Calculated properties

LDA predicts that monoclinic (P21/c) Hf0.25Zr0.75O2 with Ca on 6.25% of the cation sites and compensating vacancies on 3.12% of the O sites (stress-free, one quasi-random Zr23Hf7Ca2O62 cell) has a mean static permittivity (at fixed strain) of 18.4, a lowest principal static permittivity (at fixed strain) of 15.3, a middle principal static permittivity (at fixed strain) of 19.3 and a highest principal static permittivity (at fixed strain) of 20.6.
RPBE//rev-vdW-DF2 gives O–O bond breaking (O2* → 2 O*) on Rh(211) at an acac precoverage of 1.7 per nm² (1.78 nm² cell, acac: acetylacetonate) (remark: the clean surface's value is doubtful; the clean surface's cell may differ in width) an energy of the transition state less that on the clean surface, both relative to the gas of -0.05 eV.
harmonic transition-state theory on r²SCAN+rVV10//rev-vdW-DF2 gives CH3CCHC* → CH2CCHC* + H* on Al/Ru-terminated RuAl(110) (remark: the same calculation in rev-vdW-DF2 missed its lab check on barriers; the slab's lower magnetic state isn't used) a log10 of the forward rate constant in s⁻¹ (200 °C) of 10.5, a log10 of the forward rate constant in s⁻¹ (300 °C) of 10.9, a log10 of the forward rate constant in s⁻¹ (400 °C) of 11.1 and a log10 of the backward rate constant in s⁻¹ (300 °C, per site at unit coverages) of 8.1.
r²SCAN predicts that interstitial H in amorphous In-Al-Zn-O with an In:Al:Zn atomic ratio of 3:1:2 (mean over samples) (remark: a learned potential made the glass; not checked against measurements; the RPA puts such levels lower in energy; some of its traps are shallow in r2SCAN, and may ionise in a larger cell) has a transition level below conduction band (+1/-1, between each charge's most stable site) of -0.77 eV.
HSE06-D3(BJ) on r²SCAN+rVV10 geometries predicts that a bilayer of SnSSe (Se-Sn-S from the bottom) on HfSe2 in AbC BcA stacking (sites lettered from the bottom, anions in capitals, strained to a common lattice) (remark: not checked against measurements) has an electrostatic potential step (vacuum above minus below) of -379.9 mV.
r²SCAN gives a Ga atom (neighbours O at 1.89, 1.93, 1.97, 2.01 and 2.04 Å; nearest metal In at 3.01 Å) in amorphous In-Ga oxide (In:Ga = 1:1) (defect-free, quenched sample 7) (remark: not checked against measurements; a learned potential made the glass) an initial-state Ga 1s binding-energy shift (relative to its element's mean in the defect-free film) of -0.02 eV.
harmonic transition-state theory on optB88-vdW//rev-vdW-DF2 gives the reaction chd* → cyclo[CH2CHCHCHCHCH]* + H* on Ir(111) precovered with 1.9 (Cp) per nm² (1.61 nm² cell, chd: 1,3-cyclohexadiene) (remark: the same calculation in rev-vdW-DF2 missed its lab check on clean surfaces' barriers; the layer has a lower arrangement that the search missed; any barrier to entering the layer is left out; may be too fast, as any rise to the separated fragments isn't counted) a log10 of the reaction probability per collision from the gas (300 °C, if the layer doesn't block it) of 0.0.
PBEsol + non-self-consistent spin-orbit coupling on rescaled r²SCAN geometries predicts that a free-standing [001] NW (diameter 0.86 nm) of palladium silicide (PdSi) (space group Pnma) (24 atoms per repeat, as Pd12Si12, 300 K, current along the wire) (remark: not checked against measurements; partly reconstructed from the ideal cut) has a ballistic conductance (Fermi level shifted by -0.2 eV) of 2.27 G₀, a ballistic conductance (Fermi level shifted by -0.1 eV) of 3.00 G₀, a ballistic conductance (Fermi level shifted by +0.1 eV) of 1.98 G₀ and a ballistic conductance (Fermi level shifted by +0.2 eV) of 1.66 G₀.
transition-state theory on rev-vdW-DF2//r²SCAN+rVV10 predicts that the reaction O-H* + O-Ni(C5H5)* → (O)2Ni* + CpH (later ligand exchange; following O-H* + NiCp2 → O-Ni(C5H5)* + CpH; the grafted Ni is bonded to one O and one OH of the surface) on amorphous SiO2 with 4.1 OH groups per square nanometer (1.45 nm² cell) (remark: r2SCAN+rVV10 missed its lab check on barriers; a higher saddle may lie on the way; a lower path may exist; one patch of a glass that a learned potential made; the products lie above the transition state) has a log10 of the rate constant of crossing the barrier in s⁻¹ (100 °C) of -2.9, a log10 of the rate constant of crossing the barrier in s⁻¹ (200 °C) of 0.4, a log10 of the rate constant of crossing the barrier in s⁻¹ (300 °C) of 2.6 and a log10 of the rate constant of crossing the barrier in s⁻¹ (400 °C) of 4.1.
ωB97M-V//ωB97X-D3(BJ) predicts that the gas-phase abstraction MoH2(EtCp)2 + CH3 → MoH(EtCp)2 + CH4 has a Eckart tunneling factor at the highest transition state (100 °C) of 1, a Eckart tunneling factor at the highest transition state (200 °C) of 1, a Eckart tunneling factor at the highest transition state (300 °C) of 1 and a Eckart tunneling factor at the highest transition state (400 °C) of 1.
r²SCAN predicts that antipolar o-Hf0.5Zr0.5O2 (Pbca) with 3.12% of cation sites occupied by Sr and 6.25% by Ta (stress-free, one quasi-random Zr15Hf14Ta2SrO64 cell) (remark: not checked against measurements) has a shortest edge of the pseudocubic cell of 5.033 Å, a middle edge of the pseudocubic cell of 5.090 Å and a longest edge of the pseudocubic cell of 5.256 Å.
r²SCAN ΔSCF predicts that a Ni dopant on a Ga site (NiGa) in beta-Ga2O3 (space group C2/m) (charge +1, on the Ga site with 6 O at 1.94 to 2.07 Å, atom: Ga with 6 O at 1.92 to 2.11 Å, 3.1 Å from the defect) (remark: such values missed their lab check, which had only other elements) has a core-level Ga 2p binding-energy shift (relative to the same site in the perfect crystal) of 0.38 eV, a core-level Ga 2p binding-energy shift (relative to the mean over Ga's sites in the perfect crystal) of 0.34 eV, an initial-state part of the Ga 2p shift (relative to the same site in the perfect crystal) of 0.45 eV and a final-state (screening) part of the Ga 2p shift (relative to the same site in the perfect crystal) of -0.07 eV.
DD-r²SCAN gives a S dopant on an O site (SO) in ordered Hf0.5Zr0.5O2 (space group Pc) (on the O site with 2 Hf + 2 Zr neighbours at a mean 2.19 Å, net spin 0 μB at charge +6 and 1 μB at charge +5) (remark: it has rearranged away from the named sites; one charge is never the lowest (negative U); an unsure charge correction; a lower structure may be missing; such values missed their lab check) an emission width at 0 K (electron capture at charge +6) of 0.43 eV.
r²SCAN+rVV10 gives the etch step (*Ge)(*GeH)2GeF + HF(g) + H2O(g) → (*GeH)2GeF2 + *GeH + H2O(g) (HF breaking the Ge-Ge back bond, with H2O as the proton's relay) on Ge(110), with one H on each top Ge atom (1.36 nm² cell) a zero-point correction to the activation barrier (from the adsorbed state) of -0.04 eV, a zero-point correction to the transition-state energy (relative to the separated reactants) of 0.13 eV, a zero-point correction to the co-adsorption energy of both molecules before reaction of 0.16 eV and a zero-point correction to the reaction energy (from the separated reactants to the separated products) of 0.00 eV.
r²SCAN+rVV10 gives the reaction Si-H* + TaF5 → Si-TaF4* + HF (ligand exchange on a hydrogen-ended surface) on Si(100)-(2×1), with one H on each dimer atom (1.18 nm² cell) (remark: not checked against measurements) an activation barrier (from the adsorbed state) of 1.68 eV, a transition-state energy (relative to the separated reactants) of 1.07 eV, a reverse barrier (from the adsorbed products) of 0.26 eV and an overall barrier (largest rise from any state to a later one, desorption included) of 1.78 eV.
HSE predicts that an O vacancy decorated with NH near the interface of amorphous ZrO2 on amorphous Al2O3 (0.1 Å into the amorphous Al2O3 from interface 1) (remark: one site in one model; shallow levels aren't counted) has a stable charge with the Fermi level at the VBM of amorphous ZrO2 of 2 e and a stable charge with the Fermi level at the CBM of amorphous ZrO2 of 0.00 e.
HSE gives Si on Hf's site next to Si on Hf's site in monoclinic HfO2 (space group P21/c) (charge -1, spin 1/2, about C1 symmetry, nucleus: Hf with 7 O at 2.04 to 2.23 Å, 3.46 Å from the atom with the most spin) (remark: this charge is never the stable one; the isotropic part lacks core polarization) an isotropic ¹⁷⁷Hf hyperfine coupling a of 11.6 MHz and an axial ¹⁷⁷Hf hyperfine coupling b (A∥ = a + 2b) of 0.85 MHz.
RPBE predicts that an ordered substitutional alloy with Ga occupying 1/8 of the In sites in indium phosphide (InP) (space group F-43m) (neutral In7GaP8 cell of symmetry F-43m, in tension along [111], other stresses relaxed) has a true tensile stress (at 1% tensile strain) of 1.00 GPa, a true tensile stress (at 2.5% tensile strain) of 2.44 GPa, a true tensile stress (at 5% tensile strain) of 4.68 GPa, a true tensile stress (at 7.5% tensile strain) of 6.58 GPa, a true tensile stress (at 10% tensile strain) of 8.13 GPa and a true tensile stress (at 12.5% tensile strain) of 8.88 GPa.
r²SCAN predicts that a Ga atom (bonded to 4 O; to 5 O without the defect; 2.47 Å from the defect) at an O vacancy holding one H (charge +1; as H on metal; the missing O was bonded to 2 Ga and 1 Zn; nearest metals Zn at 1.9 Å, Ga at 2.0 Å, Ga at 2.5 Å, Ga at 3.1 Å and Ga at 3.2 Å) in amorphous Ga-Zn oxide (Ga:Zn = 2:1) (remark: not checked against measurements; a learned potential made the glass; without the cell's charged background, about 0.2 eV higher per unit of positive charge; with the core hole its sign may differ) has an initial-state Ga 1s binding-energy shift (relative to its element's mean in the defect-free film) of 0.65 eV and an initial-state Ga 1s binding-energy shift (relative to the same atom without the defect) of 0.39 eV.
HSE predicts that tetragonal (P42/nmc) HfO2 with Al on 3.12% of the cation sites, Y on 3.12% of the cation sites and compensating vacancies on 1.56% of the O sites (stress-free, one quasi-random Hf30AlYO63 cell) (remark: not checked against measurements; the tetragonal cell is distorted, and is tetragonal only on average) has a shortest edge of the pseudocubic cell of 5.080 Å, a middle edge of the pseudocubic cell of 5.087 Å and a longest edge of the pseudocubic cell of 5.200 Å.
LAK on r²SCAN geometries gives an O atom (bonded to 2 Ga and 2 Zn at 1.88 to 2.23 Å) in amorphous In-Ga-Zn-O (In:Ga:Zn = 1:2:1) (defect-free, quenched sample 6) (remark: such values missed their lab check; a learned potential made the glass) a quadrupole coupling C_Q of ¹⁷O of 3.70 MHz.
r²SCAN on r²SCAN+rVV10 geometries gives the reaction Zn-O + CH3OH → Zn-OCH3 + H-O of one molecule with one Zn-O bond in InGaZnO4 in the amorphous state (at one 1.99 Å bond picked as typical, with the attacked Zn bonded to 5 O, and the leaving O to 3 Zn and 1 Ga at angles of 101°, 105° and 132° to the bond) (remark: the same calculation in r2SCAN+rVV10 missed its lab check on reaction energies; a learned potential made the glass; other bonds change too; the search is unsure in glasses with a metal) a reaction energy (from the free gas and the empty glass, negative if favourable) of 2.98 eV.
HISS predicts that a N dopant on an O site (NO) in rhombohedral perovskite LaAlO3 (net spin 0 μB at charge +3 and 1 μB at charge +2, in a metastable form at charge +3) (remark: a lower electronic state was found; one charge is never the lowest (negative U); the carrier changes its orbital on the way; one vibration describes it poorly; from an extrapolated curve; such barriers missed their lab check, and real ones can be far lower) has a classical capture barrier from the configuration-coordinate curves (electron capture at charge +3) of 0.07 eV.
harmonic transition-state theory on optB88-vdW//rev-vdW-DF2 gives the reaction MoCp2Cl2* + O* → MoCpCl2* + cyclo[CH(O)CHCHCHCH]* on Mo(110) precovered with 9.1 O per nm² (1.75 nm² cell) (remark: the same calculation in rev-vdW-DF2 missed its lab check on clean surfaces' barriers; the barrier may be far too high, as the path may not begin at the reactant's lowest pose; only an estimate, as no saddle converged; may be too fast, as any rise to the separated fragments isn't counted) a log10 of the forward rate constant in s⁻¹ (200 °C, per site at unit coverages) of 2.0, a log10 of the forward rate constant in s⁻¹ (300 °C, per site at unit coverages) of 3.8 and a log10 of the forward rate constant in s⁻¹ (400 °C, per site at unit coverages) of 5.2.
rev-vdW-DF2 gives In_1 on bare monoclinic ZrO2(-111) (remark: the same calculation in r2SCAN+rVV10 missed its lab check on barriers) a hopping diffusion barrier in the easiest direction of 0.316 eV and a hopping diffusion barrier in the second easiest direction of 0.386 eV.
r²SCAN predicts that polar orthorhombic (Pca21) Hf0.5Zr0.5O2 with Ba on 6.25% of the cation sites and compensating vacancies on 3.12% of the O sites (clamped to the polar phase's (001) plane at 0% biaxial strain, in its own lowest orientation, one quasi-random Hf15Zr15Ba2O62 cell) (remark: not checked against measurements) has an energy relative to the polar Pca21 film of 0.0 meV per formula unit.
RPBE//r²SCAN+rVV10 predicts that the reaction O-H* + Ga(NMe2)3 → O-Ga(NMe2)2* + HNMe2 (first ligand exchange) on hydroxylated In2O3 (bixbyite) (111), 3.4 bridging OH/nm^2 (1.78 nm² cell) (remark: not checked against measurements; a more strongly bound state lies off this path) has an adsorption energy before reaction (negative if bound) of 0.10 eV.
r²SCAN+rVV10 gives CF4 on clean GaAs(110) (coverage 0.74 per nm², intact) a net Bader charge on the adsorbate of -0.04 e and a vacuum level shift on adsorption of -0.10 eV.
PBEsol on r²SCAN+rVV10 geometries gives a suspended 6-cation-layer-thick TiO2 membrane cut parallel to the (101) plane of anatase (I41/amd) (2×1 cell, bare, doped with 2 Sc for Ti and 1 O vacancy per 39 Å² cell, dopants in the outermost cation layer) (remark: not checked against measurements) a solution energy (taking up bixbyite Sc2O3 and giving off rutile TiO2) of 0.853 eV per Sc and a change on doping in the vacuum-level step (face near the dopants minus far face) of -0.63 eV.
HSE06 on r²SCAN+rVV10 geometries predicts that a 4-layer stack of WSi2N4 in AbBcBbA CaAbAaC AbBcBbA BcCaCcB stacking (sites lettered from the bottom, anions in capitals) (remark: not checked against measurements) has a valence band maximum relative to the vacuum above (at Γ) of -5.274 eV, a share of the valence band maximum on layer 1 from the bottom of 6 %, a share of the valence band maximum on layer 2 from the bottom of 87 %, a share of the valence band maximum on layer 3 from the bottom of 7 %, a share of the valence band maximum on layer 4 from the bottom of 0.00 % and a conduction band minimum relative to the vacuum above (at K) of -2.825 eV.
PBEsol ΔSCF on r²SCAN+rVV10 geometries predicts that a C atom (in a molecule with no bond to the surface; bonded to 3 H and C; one of 6 alike) of intact adsorbed Ir(acac)3 on α-Al2O3 (0001) (hydroxylated, bridging OH: 15.3 nm⁻²) (coverage 0.73 per nm²) (remark: its lab check passed, but had no case like this) has a core-level C 1s binding energy (from the vacuum level of the adsorbate-free surface, calibrated to one measured line) of 289.46 eV.
HSE06 on r²SCAN geometries gives an O atom (bonded to 3 Ga; 2.37 Å from the defect) at an O vacancy with one H 4.1 Å away (charge +1; as H on metal; the missing O was bonded to 3 Ga; the metals nearest to the vacant site are Ga at 2.2 Å, Ga at 2.6 Å, Ga at 2.9 Å, Ga at 3.1 Å and Ga at 3.1 Å) in indium gallium oxide (amorphous, 1 In per 5 Ga) (remark: such values missed their lab check; a learned potential made the glass) a quadrupole coupling C_Q of ¹⁷O of 5.09 MHz.